Computed values

TASK predicts that V_O+NH near the interface of amorphous HfO2 on amorphous In2O3 (z = 2.0 Å into amorphous HfO2, with z = 0 at interface 1) (remark: one site in one model; a metastable level in HSE06; the passivant doesn't stay bonded at the defect; includes a wider rearrangement of the stack; the same calculation in HSE06 missed its lab check) has a (+4/+3) charge transition level above the VBM of amorphous In2O3 of 1.13 eV, a (+3/+2) charge transition level above the VBM of amorphous In2O3 of 1.23 eV and a (+2/+1) charge transition level above the VBM of amorphous In2O3 of 1.63 eV.